Q: What does HSE give for tetragonal BaLaSe2F in #129?
A: The enthalpy of formation is -2.77 eV per atom.

Task: estimate the HSE result for tetragonal Sr2ZrSnO6 in #123.
Answer: enthalpy of formation -2.86 eV per atom

Task: estimate the r2SCAN+D3(BJ) result for monoclinic PtNb2Se6 in #12.
Answer: enthalpy of formation -0.74 eV per atom

Task: estimate the SevenNet-0 (machine-learned potential) result for Cd2Zn3Se3Te2 in R3m.
Answer: enthalpy of formation -0.57 eV per atom

Task: estimate the RPA@r2SCAN result for carbon dioxide phase III.
Answer: enthalpy of formation -1.37 eV per atom

Task: estimate the GGA-PBEsol result for orthorhombic SrPd3Ge in #74.
Answer: enthalpy of formation -0.60 eV per atom

Task: estimate the GGA-PBEsol result for orthorhombic CeRu2BP in #63.
Answer: enthalpy of formation -0.68 eV per atom

Q: What does r²SCAN give for rhombohedral BaAl2ZrO6 in #155?
A: The enthalpy of formation is -3.21 eV per atom.

Q: What does GGA-PBEsol give for monoclinic Ni5Te8 in #12 (remark: doubtful)?
A: The enthalpy of formation is -0.21 eV per atom.

Q: What does PET-MAD-S 1.6 (machine-learned potential) give for trigonal ordered Mg0.25Hg0.75Se0.25Te0.75 in #156?
A: The enthalpy of formation is -0.43 eV per atom.

Task: estimate the GGA-PBEsol result for monoclinic ordered Mg0.5Hg0.5S in #8.
Answer: enthalpy of formation -0.79 eV per atom

Task: estimate the GGA-PBEsol result for orthorhombic RhNiAgRu3 in #38.
Answer: enthalpy of formation 0.50 eV per atom